Calculated properties

## Mo2V12SiGe [Fm-3, cubic]
PET-OMat-S (machine-learned potential) results
E_f: -0.18 eV/atom

## SnAg6 [R-3m, rhombohedral]
PET-OMat-S (machine-learned potential) results
E_f: 0.00 eV/atom

## Mg3CoAu2 [P4/mmm]
DFT (LDA) results
E_f: -0.34 eV/atom

## AgLuOSe [P4/nmm, tetragonal]
DFT (LDA) results
E_f: -2.02 eV/atom

## ZnLaMg2As3 [P6_3/mmc, hexagonal]
hybrid DFT (HSE06) results
E_f: -0.97 eV/atom

## PbPd5As [P4/mmm, tetragonal]
DFT-PBEsol results
E_f: -0.35 eV/atom

## Ni2CuSn [Fm-3m]
DFT (LDA) results
E_f: -0.19 eV/atom

## WNb3Hf2N6 [Amm2, orthorhombic]
MS-B86bl results
remark: doubtful: it includes the strain energy of another functional's geometry
E_f: -1.00 eV/atom